DFT results

Task: estimate the DFT-PBE result for ordered Sn0.125Si0.875C in R3m, No. 160 (-1% uniaxial strain along [11-20]).
Answer: energy relative to the unstrained cell 1.443 meV/atom and uniaxial stress, positive in tension -4.161 GPa

Task: estimate the PET-OMAD-S+D3(BJ) (machine-learned potential) result for BiAgO2 in Pmc21, No. 26 (+2% biaxial strain in the (001) plane, other dimensions held) (remark: doubtful: it relaxed to a cell whose proportions differ from the given one's by over 8%).
Answer: energy relative to the unstrained cell 7.370 meV/atom and mean in-plane stress, positive in tension 3.847 GPa

Q: What does DFT-PBEsol give for Cu3AsS4 in Pmn21, No. 31 (+1.5% biaxial strain in the (001) plane, other dimensions held)?
A: The energy relative to the unstrained cell is 4.467 meV/atom and the mean in-plane stress, positive in tension is 2.771 GPa.

Q: What does EAM (force field) give for ZrTi5 in P-6m2 (+3% uniaxial strain along [11-20])?
A: The energy relative to the unstrained cell is 3.615 meV/atom and the uniaxial stress, positive in tension is 1.864 GPa.

Q: What does DFT-PBE give for Ga2AlInN3P in Pm, No. 6 (-2% biaxial strain in the (001) plane)?
A: The energy relative to the unstrained cell is 9.544 meV/atom and the mean in-plane stress, positive in tension is -5.297 GPa.

Task: estimate the PET-MAD-S 1.6 (machine-learned potential) result for InGaSbBi in R3m, No. 160 (+3% biaxial strain in the (10-10) plane).
Answer: energy relative to the unstrained cell 13.68 meV/atom and mean in-plane stress, positive in tension 2.117 GPa

Task: estimate the SevenNet-0 (machine-learned potential) result for Ni4Co3Fe3 in P4mm, No. 99 (+2% uniaxial strain along [001], other dimensions held).
Answer: energy relative to the unstrained cell 3.518 meV/atom and uniaxial stress, positive in tension 5.102 GPa

Task: estimate the DFT-r2SCAN result for Ag3CuI4 in P-43m (+2.4% biaxial strain in the (110) plane) (remark: doubtful: it includes the strain energy of another functional's geometry).
Answer: energy relative to the unstrained cell 8.040 meV/atom

Task: estimate the PBEsol+D3(BJ) result for MgHgZn2O4 in P3m1 (+6.75% shear strain between [0001] and [1-100]).
Answer: energy relative to the unstrained cell 1.683 meV/atom and shear stress 1.052 GPa

Q: What does PET-MAD-S 1.6 (machine-learned potential) give for NbTaCN in Cm, No. 8 (-2.4% uniaxial strain along [100])?
A: The energy relative to the unstrained cell is 7.726 meV/atom and the uniaxial stress, positive in tension is -9.490 GPa.

Q: What does rev-vdW-DF2 give for graphite (C) in P63/mmc (+2% biaxial strain in the (0001) plane)?
A: The energy relative to the unstrained cell is 25.19 meV/atom and the mean in-plane stress, positive in tension is 22.51 GPa.

Q: What does DFT-PBEsol give for ZnGaInO4 in R3m, No. 160 (-1.2% biaxial strain in the (0001) plane)?
A: The energy relative to the unstrained cell is 3.095 meV/atom and the mean in-plane stress, positive in tension is -3.469 GPa.

Task: estimate the DFT-PBEsol result for NbAlSr2O6 in P4/mmm, No. 123 (-0.75% uniaxial strain along [100]).
Answer: energy relative to the unstrained cell 0.709 meV/atom and uniaxial stress, positive in tension -2.398 GPa

Q: What does DFT-PBEsol give for GaCuSe2 in P63/mmc, No. 194 (+3% biaxial strain in the (0001) plane)?
A: The energy relative to the unstrained cell is 10.84 meV/atom and the mean in-plane stress, positive in tension is 2.474 GPa.

Task: estimate the PET-OMat-S (machine-learned potential) result for Cd2ZnS3 in I-4m2 (-1.5% biaxial strain in the (001) plane).
Answer: energy relative to the unstrained cell 2.125 meV/atom and mean in-plane stress, positive in tension -0.943 GPa

Q: What does WC give for GaAlSbBi in P3m1, No. 156 (-1.5% biaxial strain in the (0001) plane)?
A: The energy relative to the unstrained cell is 4.963 meV/atom and the mean in-plane stress, positive in tension is -1.715 GPa.

Q: What does Stillinger-Weber (force field) give for ZnS in P63mc, No. 186 (+2% biaxial strain in the (0001) plane, other dimensions held)?
A: The energy relative to the unstrained cell is 7.584 meV/atom and the mean in-plane stress, positive in tension is 2.980 GPa.

Task: estimate the PET-MAD-S 1.6 (machine-learned potential) result for PdSe2 in Pa-3, No. 205 (-1% uniaxial strain along [111]).
Answer: energy relative to the unstrained cell 0.406 meV/atom and uniaxial stress, positive in tension -0.647 GPa

Q: What does DFT (LDA) give for a sheet of Mo2Te3S (+4.8% biaxial strain in its plane)?
A: The energy relative to the unstrained cell is 54.89 meV/atom and the mean in-plane stress, positive in tension is 5.087 N/m.

Q: What does GFN1-xTB (tight binding) give for ordered Si0.5Sn0.25Ge0.25 in P31m, No. 157 (-3% biaxial strain in the (0001) plane, other dimensions held)?
A: The energy relative to the unstrained cell is 26.67 meV/atom and the mean in-plane stress, positive in tension is -6.140 GPa.

Task: estimate the MACE-MPA-0 (machine-learned potential) result for Co11Rh in Pmm2, No. 25 (+4.5% biaxial strain in the (100) plane).
Answer: energy relative to the unstrained cell 48.38 meV/atom and mean in-plane stress, positive in tension 14.38 GPa

Q: What does DFT-PBE give for wurtzite ZnO in P63mc (+1% uniaxial strain along [0001], other dimensions held)?
A: The energy relative to the unstrained cell is 0.659 meV/atom and the uniaxial stress, positive in tension is 1.985 GPa.

Q: What does MACE-MPA-0 (machine-learned potential) give for NbZrHfN3 in I4mm, No. 107 (+1% biaxial strain in the (110) plane)?
A: The energy relative to the unstrained cell is 3.865 meV/atom and the mean in-plane stress, positive in tension is 5.189 GPa.

Q: What does DFT-PBEsol give for tetragonal TiBaO3 in P4mm, No. 99 (-1% biaxial strain in the (100) plane)?
A: The energy relative to the unstrained cell is 2.048 meV/atom and the mean in-plane stress, positive in tension is -2.673 GPa.